Simulation summary

a single Ru adatom at an A step (with a square microfacet), with Sn in every third site of its edge, of Ru(0001) by transition-state theory on PBEsol (remark: the same calculation in r2SCAN+rVV10 missed its lab check on barriers; the adatom is metastable, as it's lower once it enters or rearranges the surface; functionals disagree on its spin; the added element's arrangement is assumed) → jump rate per path parallel to the step at its foot, 25 °C 4.9e-15 s⁻¹, jump rate per path parallel to the step at its foot, 100 °C 1.4e-09 s⁻¹, jump rate per path parallel to the step at its foot, 250 °C 0.0023 s⁻¹, jump rate per path parallel to the step at its foot, 400 °C 6.4 s⁻¹